formula  theory  remark  adsorption energy from the free atom (negative if bound) [eV]
isolated Cu adatom on H-terminated Ge(100)-(2×1) (one H per dimer atom)  r2SCAN+rVV10  this method missed its lab check on metal adatoms; the adatom is metastable, as it's lower once it enters or rearranges the surface  -2.014
Hf adatom on Os(0001)  RPBE  the same calculation in r2SCAN+rVV10 missed its lab check on metal adatoms  -6.755